Calculated properties

rVV10 run on MoSn2Se6 (C2/m) finished: lowest zone-centre optic mode frequency (negative when imaginary) = 23.85 cm⁻¹
DFT (r2SCAN) run on Sc2Co3Pt (R-3m) finished: V/N = 14.7 A^3/atom